crystal & system & method & remark & result \\
\hline
unsupported (101) nanosheet comprising 12 cationic layers of orthorhombic Pca21-ZrO$_{2}$ & polar axis along c, 1×2 supercell, 1 O²⁻ transferred from the negative to the positive surface per 74 Å² & PBEsol on r2SCAN+rVV10 geometries & not checked against measurements & surface energy per unit area (mean of both faces) 1.6 J m-2; energy measured from that of the bulk P21/c monoclinic structure 364.6 meV per cation; ΔE$_{bulk}$ of the parent phase relative to the m-phase (P21/c) 52.3 meV per cation; vacuum level step across the film (positive-polarization side minus negative-polarization side) 0.52 eV \\
vacuum-separated HfO$_{2}$ (001) slab containing 6 cation planes and constructed from the tetragonal structure (space group P42/nmc) & indexed in a 3.6 × 3.6 × 5.2 Å basis, double-sided HCl adsorption, 2 per side per 25 Å² cell & PBEsol on r2SCAN+rVV10 geometries & not checked against measurements & surface energy per unit area (mean of both faces, relative to the crystal and free HCl at 0 K) -0.2 J m-2; total energy referenced to the bulk monoclinic (P21/c) crystal and isolated HCl molecules at T = 0 K 88.3 meV per cation; ΔE$_{bulk}$ of the parent phase relative to the m-phase (P21/c) 134.8 meV per cation; adsorption energy per HCl relative to the bare film (negative if favorable) -1.285 eV \\